Compound & Case & Method & Remark & Result \\
\hline
gallium phosphide GaP & gallium-site zirconium, charge -1, spin 1, about Td symmetry, nucleus: P with 4 Ga at 2.35 to 2.36 Å, 9.74 Å from the atom with the most spin, mean of 12 alike & DD-PBE0 on HSE06 geometries & a mean over unlike nuclei or directions; the isotropic part lacks core polarization & isotropic ³¹P hyperfine coupling a 2.57 MHz; axial ³¹P hyperfine coupling b (A∥ = a + 2b) 0.14 MHz \\
(-111) facet of monoclinic HfO2 hydroxylated to 2.3 terminal and 2.3 bridging OH sites per nm² & band of the O-H stretch of OH bonded to Hf (one mode per cell) at the reacting site before the step OH* + MeSO3H → O3SMe* + H2O, lateral cell size 1.3 nm² & PBEsol & - & mean length of the stretching bonds 0.972 Å \\
gallium arsenide GaAs & interstitial iridium atom, charge +2, spin 1/2, about Cs symmetry, nucleus: Ga with 4 As at 2.44 to 2.47 Å, 4.1 Å from the atom with the most spin, mean of 2 alike & r²SCAN on HSE06 geometries & - & net spin on the atom (in its Voronoi cell) 0.026 electrons \\
near-interface N_O in an a-Al2O3/a-InGaZn4O7 stack & a-InGaZn4O7 side, 1.0 Å from interface 1, local coordination 1 Al + 2 Ga + 1 Zn & TASK & one site in one model; a metastable level in HSE06; the glass itself may hold the carrier; the same calculation in HSE06 missed its lab check & transition level above valence band of amorphous InGaZn4O7 (0/-1) 0.40 eV \\
clean Al(111) surface & Si atom (bonded to 2 N and 2 C) of intact adsorbed SiMe2(NMe2)2, coverage 0.91 × 10¹⁴ cm⁻² & PBEsol ΔSCF on r²SCAN+rVV10 geometries & its lab check passed, but had no case like this; the hole is probably overscreened in this small cell & core-level Si 2p3/2 binding energy (from the Fermi level, calibrated to one measured line) 102.07 eV \\
Ga diffusion along the Σ11 (113)[1-10] symmetric tilt grain boundary in fcc Ir & - & PBEsol & the same calculation in r2SCAN missed its lab check & energy of the substitutional Ga above the most stable state of Ga there 0.00 eV; energy of the pair of substitutional Ga and a vacancy on Ir sites above the most stable state of Ga there 1.36 eV \\
coherent, periodic (111) multilayer of perovskite-phase BaTiO3 and CaTiO3 & period of 3 + 1 cation planes, relaxed to zero stress & LDA & not checked against measurements & energy relative to 0.75 perovskite BaTiO3 + 0.25 perovskite CaTiO3 128.6 meV per formula unit \\
(0001) surface of β-Si3N4 terminated by NH2 (6.0 nm⁻²) and NH (6.0 nm⁻²) & etch step (*N)2(*NH)Hf(NH2) + HF(g) → (*N)2(*NH)HfF + NH3(g) (HF replacing NH2; Hf in place of the reacting Si atom; the site also has a dative bond to *NH), periodic slab with a lateral area of 1.50 nm² & HSE06-D3(BJ)//r²SCAN+rVV10 with a ωB97M-V cluster correction & r2SCAN+rVV10 missed its lab check on barriers; a higher saddle may lie on the way; the saddle covers only a later part of the step; the saddle covers only part of the step; the saddle may be that of another motion & reverse barrier (from the adsorbed products) 0.23 eV \\
cubic diamond (C) & nitrogen–vacancy centre, N↑ − N↓ equivalent to 1 μB at q = 0 and 2 μB at q = -1 & HISS & may be a broken-symmetry spin state; such values missed their lab check & vertical emission energy if radiative (electron capture at charge 0) 2.80 eV; vertical photoionization energy (electron release from charge -1) 3.05 eV; vertical emission energy if radiative (hole capture at charge -1) 2.97 eV; vertical photoionization energy (hole release from charge 0) 3.22 eV \\
Pb/Ti(0001) (single adatom) & - & PBEsol & the program warned about an electronic state & distance to the nearest Ti atom (at its lowest site) 2.66 Å; height above the clean surface's outermost atom (at its lowest site) 2.32 Å; magnitude of its Hirshfeld spin moment (at its lowest site) 0.02 μB \\
solid Fe(C5H4Br)2 (C5H4Br has SMILES Brc1ccc[cH-]1) & crystallizing as discrete molecules in P21, with Z = 2 for the primitive cell & r²SCAN-D4//rev-vdW-DF2 & the same calculation in rev-vdW-DF2 missed its lab check on differences between like compounds; melting and decomposition are ignored; this method overstates metal-organics' vapor pressures, on average over tenfold & log10 of the vapor pressure in Pa (25 °C) 1.2; log10 of the vapor pressure in Pa (50 °C) 2.4; log10 of the vapor pressure in Pa (100 °C) 4.2; log10 of the vapor pressure in Pa (150 °C) 5.5; sublimation temperature at a vapor pressure of 1 Torr 317 K \\
dissociation step *RhH(PF3)4 → *RhH(PF3)3 + *PF3 on H/Rh(111) with 7.6 H atoms per nm² already on the surface & simulation cell of 1.57 nm² in the surface plane & harmonic transition-state theory on rev-vdW-DF2 & this method missed its lab check on clean surfaces' barriers; may be too fast, as any rise to the separated fragments isn't counted & log10 of the forward rate constant in s⁻¹ (200 °C) 12.3; log10 of the forward rate constant in s⁻¹ (300 °C) 12.3; log10 of the forward rate constant in s⁻¹ (400 °C) 12.3; log10 of the reaction probability per collision from the gas (300 °C, if the layer doesn't block it) 0.0 \\